Calculated properties

monoclinic HfO2, Nb on the Hf site adjacent to Sr on the Hf site, charge -2, spin 1/2, about C1 symmetry by DD-PBE0 on HSE06 geometries → spin population summed over all Hf atoms 0.05 electrons, spin population summed over all Nb atoms 0.75 electrons, spin population summed over all O atoms 0.20 electrons, spin population summed over all Sr atoms 0.00 electrons
HfO4Zr (space group Pc, monoclinic), N on the O site adjacent to Ti on the Hf site, polar orthorhombic phase, Hf and Zr in alternate (001) planes, charge 0, spin 1/2, on the O site with 2 Hf and 1 Zr at a mean 2.11 Å, about C1 symmetry by r2SCAN on HSE06 geometries (remark: this charge is never the stable one) → spin population summed over all Hf atoms 0.00 electrons, spin population summed over all N atoms 0.82 electrons, spin population summed over all O atoms 0.21 electrons, spin population summed over all Ti atoms -0.02 electrons, spin population summed over all Zr atoms -0.01 electrons